| formula | symmetry | case | theory | remark | result |
|---|---|---|---|---|---|
| α-cristobalite SiO2(101) with a single-silanol density of 4.9 nm⁻² | - | band of the Si-O stretch of OH bonded to Si (mixed with the motion of the slab's own bonds; bend of OH bonded to Ge; 6 modes per cell) at the reacting site before the step Ge-O-H* + HfCl4 → Ge-O-HfCl3* + HCl (earlier: GeCl4 binds at O-H and loses Cl as HCl, then H2O replaces the grafted group's Cl with OH, releasing HCl (three times)), cell area 1.6 nm² | rev-vdW-DF2 | not checked against measurements | infrared intensity (per cell, field normal to the surface) 410 km/mol |
| solution-phase equilibrium [Hg(C3H3O4)(H2O)4]⁺ ⇄ [Hg(C3H3O4)(OH)(H2O)2] + H⁺ + H2O (solvent: water) | - | ligand, in any protonation state: malonate | r²SCAN-D4/SMD//B3LYP-D4 with no outer waters and a literature proton hydration energy | the same calculation in ωB97M-V/SMD missed its lab check; the method's mean absolute error on like measurements is 4.0 log units | pKa at 25 °C -2.2 |
| MgCl2(10-14) | - | reaction Mg(dmae)* + Cl* → Mg vacancy + MgCl(dmae)(g) (dmae = 2-dimethylaminoethoxide) at a top Mg atom (originally bonded to 5 Cl), 1.56 nm² cell | ωB97M-V//r²SCAN+rVV10 | not checked against measurements | desorption energy of the etch product 4.16 eV |
| LuAlSi | Cmcm | (001) top surface, current in that plane and perpendicular to [100], single crystal with fully diffuse surfaces | r²SCAN + a Boltzmann size-effect model | not checked against measurements; its bulk resistivity comes from a calculation that missed its lab check | square-wire resistivity at 295 K (5 nm wide) 98.6 μΩ cm; square-wire resistivity at 295 K (10 nm wide) 61.5 μΩ cm; square-wire resistivity at 295 K (20 nm wide) 42.8 μΩ cm |
| HfZrO4 | Pc | Si on Hf's site next to W on Hf's site, polar orthorhombic phase, Hf and Zr in alternate (001) planes, charge 0, spin 1, about C1 symmetry, nucleus: O with 1 W at 2.08 Å, 2 Zr at 2.15 to 2.23 Å and 1 Hf at 2.24 Å, 2.08 Å from the atom with the most spin | r²SCAN on HSE06 geometries | - | net spin on the atom (in its Voronoi cell) 0.065 electrons |
| non-crystalline In-Ga oxide of metal composition In:Ga = 3:1 | - | O atom (bonded to 4 In at 2.08 to 2.40 Å), pristine, quenched model 7 | LAK on r²SCAN geometries | such values missed their lab check; a learned potential made the glass | quadrupole coupling C_Q of ¹⁷O 2.34 MHz |
| Cu | Fm-3m | cleavage fracture on a (111) plane decorated with Mn_Cu substitutional defects, Γ_Mn = 9.04 nm⁻² (1 per 2 primitive 2D cells), cell charge q = 0, cleaved between atomic planes spaced by 2.06 Å | r2SCAN | - | traction (at a rigid opening of 0.25 Å) 18.4 GPa; traction (at a rigid opening of 0.45 Å) 22.0 GPa; traction (at a rigid opening of 0.49 Å) 22.2 GPa; traction (at a rigid opening of 0.65 Å) 21.2 GPa; traction (at a rigid opening of 0.9 Å) 17.9 GPa; traction (at a rigid opening of 1.4 Å) 10.7 GPa |
| monoclinic HfO2(001) between Ti3AlC(001) electrodes | - | O atom (bonded to 2 Hf at 1.97 to 2.04 Å and 1 La at 2.41 Å; bonded to the added La; 2.7 Å into the monoclinic HfO2(001) from the electrode's outer plane) at La on Ti's site (0.5 Å outside the electrode's outer plane) in a stack | r²SCAN ΔSCF | atoms' shifts narrowly missed their lab check; one small model of the interface; atoms move off their sites; the stack's own moments are left out; the oxide's binding energies are probably too high | core-level O 1s binding energy (from the Fermi level, calibrated to one measured line) 530.78 eV |
| GaAs | - | Cr_Ga, charge -1, spin 2, about Cs symmetry, nucleus: Ga with 4 As at 2.43 to 2.47 Å, 3.99 Å from the atom with the most spin, mean of 2 alike | r²SCAN on HSE06 geometries | - | net spin on the atom (in its Voronoi cell) 0.019 electrons |
| wurtzite CdSe (P63mc) with I on 2.78% of the Se sites (4.9×10²⁰ cm⁻³) | - | periodic array of neutral dopants, at the undoped r2SCAN+rVV10 lattice, no spin-orbit coupling | r2SCAN | the same calculation in HSE06 missed its lab check | optical effective mass along c (undoped host with as many electrons in rigid bands) 0.311 m_e; optical effective mass perpendicular to c (undoped host with as many electrons in rigid bands) 0.345 m_e |
| non-crystalline In-Zn oxide of metal composition In:Zn = 2:1 | - | O atom (bonded to 2 In and 2 Zn; 3.34 Å from the defect) at interstitial H (charge -1; as H on metal; nearest metals Zn at 1.7 Å, In at 1.9 Å, Zn at 2.8 Å, Zn at 3.0 Å and Zn at 3.4 Å) | r2SCAN | such values missed their lab check; a learned potential made the glass; usually not the lowest form at this charge; includes a lasting rearrangement of the glass | quadrupole coupling C_Q of ¹⁷O 4.72 MHz; field-gradient asymmetry η 0.40 |
| gaseous AlCl(OH2) | - | name: aquachloroaluminium | binary-encounter-Bethe (BEB) theory on G0W0 levels//ωB97X-D3(BJ) | not checked against measurements | total electron-impact ionization cross section at 10 eV 0.522 Å²; total electron-impact ionization cross section at 12 eV 1.28 Å²; total electron-impact ionization cross section at 15 eV 2.84 Å²; total electron-impact ionization cross section at 20 eV 5.13 Å²; total electron-impact ionization cross section at 30 eV 7.91 Å²; total electron-impact ionization cross section at 50 eV 9.73 Å² |
| Zn_Al at the 180° domain wall parallel to (10-10) in hexagonal wurtzite AlN | - | zigzag inversion domain boundary (IDB*), charge state q = -1, one defect per 185 Å² of wall, planar wall motion | PBEsol on r²SCAN+rVV10 geometries | not checked against measurements; uncorrected for its images' field, which can attract the wall | barrier for the wall to step through the defect (easier direction) 5.226 eV; barrier for the wall to step through the defect (harder direction) 5.441 eV; highest overall climb for the wall to pass the defect (easier direction) 5.676 eV; highest overall climb for the wall to pass the defect (harder direction) 5.700 eV |
| hydroxylated monoclinic ZrO2(001) with 7.5×10¹⁴ bridging OH/cm², after adsorbing 0.9×10¹⁴ HCl/cm² | - | 1.07 nm² surface cell | rev-vdW-DF2//r²SCAN+rVV10 | - | shift of the vacuum level from the unmodified surface (against the potential deep in the slab) 0.05 eV |
| Ru | Fm-3m | in shear on (110) along [1-10], other stresses relaxed | r2SCAN | not checked against measurements; in r2SCAN an instability sets in before the peak | engineering shear strain at the peak stress 26.4 % |
| amorphous In-Ga-Zn oxide (In:Ga:Zn = 5:1:3) | - | Zn atom (bonded to 4 O; 3.45 Å from the defect) at an O vacancy holding two H (charge 0; as two H on metals; the missing O was bonded to 2 In, 1 Ga and 1 Zn; nearest metals Zn at 2.1 Å, Ga at 2.1 Å, In at 2.2 Å, In at 2.3 Å and In at 3.4 Å) | HSE06 on r²SCAN geometries | such values missed their lab check; a learned potential made the glass | quadrupole coupling C_Q of ⁶⁷Zn 26.3 MHz |
| amorphous In-Ga oxide (In:Ga = 2:1) | - | O atom (bonded to 2 In and 1 Ga; 3.25 Å from the defect) at an O vacancy holding one H (charge -1; as H on metal; the missing O was bonded to 2 In and 1 Ga; nearest metals In at 1.9 Å, In at 2.0 Å, Ga at 2.8 Å, In at 3.4 Å and In at 3.4 Å) | r2SCAN | such values missed their lab check; a learned potential made the glass; it may ionize in a larger cell; metals trap two of the electrons, and in HSE06 such forms are almost never as stable as charge +1; includes a lasting rearrangement of the glass | quadrupole coupling C_Q of ¹⁷O 4.71 MHz; field-gradient asymmetry η 0.40 |
| amorphous GeS2 network | - | one Kr atom, TS geometry at one supercell's bottleneck, centred 2.32 Å from the nearest atom of the empty host, with a closest Kr–S contact of 3.10 Å | r²SCAN+rVV10 | a learned potential made the glass | Bader charge of Kr 0.00 e; largest displacement of an atom of the glass 1.18 Å; strain energy of the glass 0.55 eV |
| single oxygen vacancy near the interface between (100)-oriented orthorhombic HfO2 and the amorphous SiO2 beneath it | - | 1.8 Å deep on the o-HfO2 side of interface 1, site bound to 3 Hf | HSE06 | one site in one model; this method missed its lab check | isotropic Hf-177 hyperfine coupling of the atom with the most spin (charge state +1) 167.4 MHz |
| β-Si3N4(10-10) with 4.5 NH2 and 4.5 NH per nm² | - | etch step (*N)2SiF2 + HCl(g) → (*N)SiClF2 + *NH (HCl breaking the Si-N back bond; once the site has reacted with 1 HF), 1.32 nm² cell | transition-state theory on rev-vdW-DF2//r²SCAN+rVV10 | r2SCAN+rVV10 missed its lab check on barriers; a higher saddle may lie on the way; a proton is already shared or passed in the adsorbed state; the saddle covers only a later part of the step | log10 of the rate constant of crossing the barrier in s⁻¹ (from the adsorbed state, 25 °C) -24.8; log10 of the rate constant of crossing the barrier in s⁻¹ (from the adsorbed state, 250 °C) -8.9; log10 of the rate constant of crossing the barrier in s⁻¹ (from the adsorbed state, 600 °C) -0.4 |
| one Re atom on free-standing monolayer 1H-MoS2 with three empty S columns about one ring | - | - | RPBE on r²SCAN+rVV10 geometries | the same calculation in r2SCAN+rVV10 missed its lab check; a lower state that displaces an atom of the sheet isn't counted | binding energy (at its deepest site, against the free atom, positive if bound) 5.77 eV; energy relative to an adatom on the pristine sheet (at its deepest site) -4.79 eV |
| Pt(MeCp)Me3 adsorbed on Ge(100)-(2×1), with one Cl on each dimer atom | - | non-dissociative adsorption, θ = 0.78 nm⁻² | r²SCAN+rVV10 | not checked against measurements | adsorption energy (negative if bound) -0.51 eV |
| SiO2 on InGaZnO4 (both amorphous, model 2) | - | O vacancy with added H (charge +3; 0.6 Å into the amorphous InGaZnO4 from the interface; nearest its centre are H at 0.0 Å, O at 1.0 Å and O at 2.0 Å) in a stack | PBEsol on HSE06 geometries | atoms' shifts narrowly missed their lab check; one small model of the interface; includes a wider rearrangement of the stack; atoms move off their sites; the passivant doesn't stay bonded at the defect | initial-state O 1s binding-energy shift caused by the defect (one atom 1.0 Å from the defect's centre) 2.33 eV; initial-state O 1s binding-energy shift caused by the defect (one atom 2.0 Å from the defect's centre) 0.73 eV; initial-state Si 2p binding-energy shift caused by the defect (one atom 2.3 Å from the defect's centre) 1.47 eV; initial-state Zn 2p binding-energy shift caused by the defect (one atom 2.5 Å from the defect's centre) 1.02 eV; initial-state O 1s binding-energy shift caused by the defect (one atom 2.6 Å from the defect's centre) 0.82 eV; initial-state Zn 2p binding-energy shift caused by the defect (one atom 2.7 Å from the defect's centre) 0.50 eV |
| non-crystalline Ga-Zn oxide of metal composition Ga:Zn = 2:1 | - | O atom (bonded to 2 Ga and 1 Zn at 1.82 to 1.91 Å), pristine, quenched model 8 | LAK on r²SCAN geometries | such values missed their lab check; a learned potential made the glass | quadrupole coupling C_Q of ¹⁷O 4.15 MHz |